{"formula": "Mg₂ZnCdTe₄", "sg": "Pm", "xc": "LDA", "remark": "doubtful: it includes the strain energy of another functional's geometry", "ΔE_f [eV per atom]": -0.58}
{"formula": "CaAu₂Si", "sg": "R3̄m", "xc": "optB88-vdW", "DOS within ~0.2 eV of E_F [states/eV per atom]": 0.391, "average Fermi velocity [10⁵ m/s]": 7.900}
{"formula": "CaY₃", "sg": "P6̄m2", "xc": "OFR2", "mean atomic volume [Å³/atom]": 34.0}
{"formula": "ScAlSi", "sg": "I4₁md", "xc": "PBEsol", "ΔE_f [eV per atom]": -0.45}